Simulation summary

Compound & System & Theory & Remark & Result \\
\hline
cleavage of the Si–Si bond in the Si cluster model SiH$_{2}$(SiH$_{3}$)-SiH$_{3}$ by aqueous F⁻ & 6 additional explicit waters, etchant concentration 1 mol/L, associative mechanism, alternative to the lowest-energy path located & r²SCAN-D4/SMD//B3LYP-D4 & this method missed its lab check; rough, as a constrained structure stands in for a saddle & ΔG‡(25 °C, largest rise from reactants or any earlier minimum) 102.1 kJ/mol \\
NH$_{3}$-promoted hydrolytic scission of the Si–O bond of Si(OH)$_{2}$-O in the cyclic cluster Si(OH)$_{2}$O(SiH$_{2}$O)$_{2}$ modelling strained SiO$_{2}$, in water & 3 additional explicit waters, etchant concentration 1 mol/L, associative mechanism, alternative to the lowest-energy path located & ωB97M-V/C-PCM//B3LYP-D4 & this method missed its lab check & ΔG‡(25 °C, largest rise from reactants or any earlier minimum) 54.8 kJ/mol \\
the aqueous cleavage of the Mo-N bond of MoO2(OH)-NHMoO2OH (a cluster model of the oxidised surface of a nitride of Mo) by HCl & 3 further explicit waters, etchant at 1 mol/L, its parts already together, a path on which the metal first binds the new group & PBE0-D3(BJ)/SMD//B3LYP-D4 & this method missed its lab check; the metal has fewer neighbors than in many solids, so may react far more easily than its film; the metal may hold too few waters; ωB97M-V's barriers on metals are below measured ones; forms with a further bridge, which can be much lower, were left out & ΔG‡(25 °C, largest rise from reactants or any earlier minimum) 17.2 kJ/mol; log10 of the Eyring rate constant per bond (s⁻¹) at 25 °C and 1 M preassociated etchant 9.8 \\
aqueous cleavage of the Ge-O bond of GeH2(GeH3)-OH (a cluster model of germanium) by OH⁻ & extra explicit waters: 3, etchant: 1 M, mechanism: associative & PBE0-D3(BJ)/SMD//B3LYP-D4 & this method missed its lab check & ΔG‡(25 °C, largest rise from reactants or any earlier minimum) 42.7 kJ/mol; common logarithm of the transition-state theory (TST) rate per bond per second in 1 molar etchant at 25 °C 5.3 \\
SiF$_{3}$-CH$_{2}$NH$_{2}$ cluster (modelling a low-k film, as deposited or after a plasma) undergoing Si-C bond cleavage by HF$_{2}$⁻ in water & extra explicit waters: 3, etchant: 1 M, mechanism: associative & PBE0-D3(BJ)/SMD//B3LYP-D4 & this method missed its lab check & ΔG‡(25 °C, largest rise from reactants or any earlier minimum) 117.1 kJ/mol; common logarithm of the transition-state theory (TST) rate per bond per second in 1 molar etchant at 25 °C -7.7 \\
aqueous-phase reaction of NH$_{3}$ with Si(SiH$_{3}$)$_{2}$(OH)-SiH$_{3}$ (Si cluster model) that breaks the Si-Si bond & explicit solvation by 3 further H2O, 1 mol/L etchant, second pathway other than the lowest identified, proceeding associatively & PBE0-D3(BJ)/SMD//B3LYP-D4 & this method missed its lab check; rough, as a constrained structure stands in for a saddle & ΔG‡(25 °C, largest rise from reactants or any earlier minimum) 121.0 kJ/mol \\
neutral Si–N hydrolysis of SiF$_{3}$-NHSiH$_{3}$ (Si3N4 cluster model) in water & model with 6 extra explicit waters, reacting associatively in pure water & PBE0-D3(BJ)/SMD//B3LYP-D4 & this method missed its lab check; rough, as its top isn't a saddle; ωB97M-V's Si-N barriers are far below those from measured etch rates & ΔG‡(25 °C, largest rise from reactants or any earlier minimum) 25.6 kJ/mol; decadic logarithm of the Eyring–Polanyi rate per bond in s⁻¹ at 25 °C in neat water 8.3 \\
the aqueous oxidation of the Si-Si bond of Si(SiH3)2F-SiH3 (a cluster model of silicon) by ClO⁻ & 3 further explicit waters, etchant at 1 mol/L, multistep oxidation & PBE0-D3(BJ)/SMD//B3LYP-D4 & this method missed its lab check; rough, as its top isn't a saddle; only the oxidant's O transfer was searched, and its Cl transfer may be much faster & ΔG‡(25 °C, largest rise from reactants or any earlier minimum) 39.9 kJ/mol; common logarithm of the transition-state theory (TST) rate per bond per second in 1 molar etchant at 25 °C 5.8 \\